Si(100)-(2×1):H with H–Si–Si–H dimers, surface Si atom (bonded to H and 2 Si, and to O of the adsorbate; 0.1 Å above the adsorbate-free surface's top heavy atom) beside reacted CF3COOH (inserted into a surface Si-Si bond), at a coverage of 0.85/nm²; r2SCAN ΔSCF on r2SCAN+rVV10 geometries (remark: other products may be lower); silicon 2p3/2 ionisation energy referred to the adsorbate-free surface's vacuum level after calibration against a single measured line: 105.10 eV; ΔBE(Si 2p3/2) vs. the substrate peak: 1.25 eV; Si 2p3/2 XPS shift due to initial-state effects, measured from the substrate's own peak: 0.62 eV; final-state contribution to the Si 2p3/2 core-level shift relative to the substrate peak: 0.63 eV